formula; space group; theory; remark; E_form [eV per atom]
In₂Ge₂Ga₂TeSe₅; Amm2, orthorhombic; DFT-PBEsol; -; -0.31
Ti₂AgNiAl₂; P6̄m2, hexagonal; LAK; doubtful: it includes the strain energy of another functional's geometry; -0.20
ZrWFe₂; P4/mmm, tetragonal; rSCAN; doubtful: it includes the strain energy of another functional's geometry; 0.13
GaPSiS; P3m1, trigonal; PBEsol+D3(BJ); -; -0.40
K₆S₂Se; I4/mmm, tetragonal; DFT-PBEsol; -; -1.08
Sr₂Sc; R3̄m, rhombohedral; AM05; -; 0.33
Ti₄MoWC₄; Pm, monoclinic; DFT-PBEsol; -; -0.70
In4GaAlAs6; P3m1; PET-OMAD-S+D3(BJ) (machine-learned potential); -; -0.16